When a neutral O interstitial (O(i)) in monoclinic Ge3Si3N8 in Pm, No. 6 (cell size N_atoms = 28) is calculated with HSEsol, the calculated largest gap near E_F is 4.449 eV and the calculated HOMO-LUMO gap is 4.449 eV.